Simulation summary

formula & space group & system & method & remark & ⁶⁹Ga isotropic hyperfine coupling [MHz] & dipolar hyperfine coupling T(⁶⁹Ga) (A∥ = A$_{iso}$ + 2T) [MHz] \\
\hline
wurtzite gallium nitride & #186 & tantalum-on-gallium substitution (TaGa), charge +1, spin 1/2, about Cs symmetry, nucleus: Ga with 4 N at 1.94 to 1.98 Å, 3.31 Å from the atom with the most spin & PBEsol on HSE06 geometries & the isotropic part lacks core polarization & 98.8 & 3.98 \\
β-gallium oxide & - & iron–indium defect pair (FeGa–InGa), charge +1, spin 2, on the Ga site with 6 O at a mean 2.00 Å and the Ga site with 6 O at a mean 2.00 Å, about C1 symmetry, nucleus: Ga with 4 O at 1.82 to 1.89 Å, 3.39 Å from the atom with the most spin & DD-PBE0 on HSE06 geometries & the ground state is unsure; the isotropic part lacks core polarization & 8.49 & 0.87 \\
cubic gallium phosphide & - & nitrogen–silicon defect pair (NP–SiGa), charge 0, spin 1/2, about Cs symmetry, nucleus: Ga with 4 P at 2.36 to 2.38 Å, 7.37 Å from the atom with the most spin, mean of 2 alike & PBEsol on HSE06 geometries & probably depends on the cell's size; the isotropic part lacks core polarization & 119 & 2.46 \\
zinc-blende GaAs & F-43m & Ga on As's site next to O on As's site, charge 0, spin 1/2, about C1 symmetry, nucleus: Ga with 1 Ga at 2.37 Å and 3 As at 2.46 to 2.48 Å, 2.37 Å from the atom with the most spin & HSE06 & rough, as it's sensitive to the k-mesh; the isotropic part lacks core polarization & -65.0 & -1.04 \\